Simulation summary

We ran DFT-PBEsol on VTaNb (I4mm) (remark: without LO-TO splitting) and found that its top zone-centre optical mode is 212 cm-1.
When MgCuAl4 (C2/m) (on the lattice of MgAgAl4) is calculated with MACE-MPA-0 (machine-learned potential) (remark: without LO-TO splitting), the top zone-centre optical mode is 268 cm-1.
When Ga3AlAsSb3 (Pmm2) (-2.4% biaxial strain in the (100) plane) is calculated with SevenNet-0 (machine-learned potential) (remark: without LO-TO splitting), the top zone-centre optical mode is 298 cm-1.
We ran optPBE-vdW on KH4WNS4 (I-4) (remark: without LO-TO splitting) and found that its top zone-centre optical mode is 3092 cm-1.
When Be2Hg4TeSe5 (Cm) is calculated with DFT-PBEsol (remark: without LO-TO splitting), the top zone-centre optical mode is 492 cm-1.
We ran vdW-DF on Sr2CaAl (P4mm) (remark: without LO-TO splitting) and found that its top zone-centre optical mode is 187 cm-1.
When Sr2Cu2MgO2Se2 (I4/mmm) is calculated with DFT-r2SCAN (remark: without LO-TO splitting), the top zone-centre optical mode is 549 cm-1.
When CuAlTe2 (Pm) (at 1 GPa) is calculated with PET-OMAD-S+D3(BJ) (machine-learned potential) (remark: doubtful; without LO-TO splitting), the top zone-centre optical mode is 364 cm-1.
We ran r2SCAN+D3(BJ) on Ti2MoS5Se (Cm) (remark: without LO-TO splitting) and found that its top zone-centre optical mode is 405 cm-1.
We ran DFT-HSE06 on Ba3HfZr2O9 (P-3m1) (remark: without LO-TO splitting) and found that its top zone-centre optical mode is 795 cm-1.
We ran PET-OMat-S (machine-learned potential) on Ba3SrZn2Bi2Sb2 (Pm) (remark: without LO-TO splitting) and found that its top zone-centre optical mode is 177 cm-1.
We ran DFT-r2SCAN on Pb3CdSTe3 (R3m) (remark: without LO-TO splitting) and found that its top zone-centre optical mode is 189 cm-1.